DFT results

[HSE06//r2SCAN+rVV10] initially bare anatase TiO2(101), after replacing 2.6 O per nm² by 2 Cl each, 1.16 nm² cell: slab VBM vs. vacuum = -8.88 eV, absolute conduction band edge energy of the slab (vacuum scale) = -5.59 eV
[r2SCAN+rVV10] amorphous SiO₂ with 4.1×10¹⁴ OH/cm², inhibitor layer of p-toluidine (bound by toluidine + OH* → C7H8N* + H2O), supercell area 1.45 nm², surface density 0.7 molecules per nm² (remark: one patch of a glass that a learned potential made; the slab has a lower form; this layer may not form): HOMO level of the slab relative to vacuum = -5.72 eV, lowest unoccupied state of the slab, referenced to vacuum = -1.85 eV
[r2SCAN+rVV10] clean Si(111)-2×2 with adatoms, reaction SiH3Cl(g) → SiH2Cl* + H* (dissociative adsorption; SiH2Cl goes to the Si rest atom and H to the Si adatom) at an adatom and the nearest rest atom (bare Si and bare Si), 1.54 nm² supercell (remark: its k-points omit Γ, so the gap may be too wide): E_HOMO (slab, vs. vacuum, before reaction) = -5.12 eV, slab LUMO energy relative to vacuum before the reaction step = -4.34 eV
[r2SCAN+rVV10] amorphous Si3N4 with 4.3 F and 4.3 NH per nm², etch step (*N)2SiF2 + HF(g) → (*N)SiF3 + *NH (HF breaking the Si-N back bond; once the site has reacted with 1 HF), at the Si that starts bonded to F at 1.58, F at 1.58, N at 1.72 and N at 1.74 Å, whose 1.72 Å bond breaks, 1.16 nm² cell (remark: one patch of a glass that a learned potential made; one site of one small amorphous model; the surface is metastable, as it has a lower form): HOMO level of the slab before the etch step (E_vac = 0) = -6.28 eV, lowest unoccupied level of the slab relative to the vacuum level before reaction = -2.10 eV, Δμ⊥ per cell (initial surface → TS, outward positive) = -0.20 e Å, Hirshfeld charge of the reacting N in the TS = -0.29 e